| Crystal | Space group | Theory | Result |
|---|---|---|---|
| Bi2I5Cl | P1 | r2SCAN+rVV10 | magnetic moment 0.00 μB per atom |
| KSrPt2P2 | P-3m1 | r2SCAN+rVV10, for the best-conducting or the mean polarisation | energy of the lowest plasmon for the best-conducting or the mean polarisation 3.97 eV |